Calculated properties

CuRb3Br5 (Ibam) was studied in r2SCAN+rVV10, where its electron effective mass m_n* (density of states) equals 7.9 mₑ, its N_C (300 K) equals 5.6e+20 cm⁻³, its separation between the lowest conduction band and the next one of the same spin equals 0.00 eV, its energy offset to the CBM of the other spin channel equals 3.96 eV, its effective mass (holes) equals 3.2 mₑ and its valence-band density-of-states effective mass equals 2.7 mₑ.

TaRb3PoSe3 (R3m) was studied in r2SCAN+rVV10, where its electron effective mass m_n* (density of states) equals 2.3 mₑ, its N_C (300 K) equals 8.5e+19 cm⁻³, its energy distance from the lowest conduction band to the next equals 0.00 eV, its effective mass (holes) equals 2.4 mₑ, its valence-band density-of-states effective mass equals 4.7 mₑ and its valence band effective density of states N_v at 300 K equals 2.5e+20 cm⁻³.